Calculated properties

[transition-state theory on RPBE//r2SCAN+rVV10] SiO2(101) (α-cristobalite) with 4.9 F nm⁻², etch step (*O)SiF3 + Cl(g) → *O• + SiClF3(g) (Cl• breaking the last Si-O back bond, from the Si side; once the site has reacted with 2 HF), 1.63 nm² surface cell (remark: r2SCAN+rVV10 missed its lab check on barriers; semilocal DFT tends to lower or remove radicals' barriers; without the halogen atom's spin-orbit coupling): log10 r (r in s⁻¹ per free site) from the gas phase at 1 Torr, 25 °C = -14.7, log10 r (r in s⁻¹ per free site) from the gas phase at 1 Torr, 250 °C = -6.6, log10 r (r in s⁻¹ per free site) from the gas phase at 1 Torr, 600 °C = -2.3